According to HSE06 ΔSCF on r²SCAN+rVV10 geometries, a surface O atom (bonded to H and 2 Hf; donating an H bond to O; 0.2 Å below the adsorbate-free surface's top heavy atom) beside the adsorbed product of the step O-HfCl3* + H2O → O-HfCl2(OH)* + HCl (earlier: HfCl4 binds at O-H and loses Cl as HCl) on surface-hydroxylated m-HfO₂(001) (7.6 OH_br/nm²) (θ = 0.95 nm⁻²) (remark: its lab check passed, but had no case like this; the product may have lower forms) has a core-level O 1s binding energy (from the vacuum level of the adsorbate-free surface, calibrated to one measured line) of 536.28 eV and a core-level O 1s binding-energy shift (relative to the substrate's own line) of 0.97 eV.

At the r²SCAN ΔSCF on r²SCAN+rVV10 geometries level, an O atom (in O2S; bonded to S) of reacted SO2 (turned into CH3O2S (with CH3 from the slab, on Si)) on α-cristobalite SiO2(101) with 2.4 OSiMe3 and 2.4 OH per nm² (coverage 0.61 per nm²) (remark: its lab check passed, but had no case like this; one of several forms of this termination; other products may be lower) shows a core-level O 1s binding energy (from the vacuum level of the adsorbate-free surface, calibrated to one measured line) of 536.05 eV, a core-level O 1s binding-energy shift (relative to the substrate's own line) of -1.21 eV, an initial-state part of the O 1s shift (relative to the substrate's own line) of -0.96 eV and a final-state (screening) part of the O 1s shift (relative to the substrate's own line) of -0.25 eV.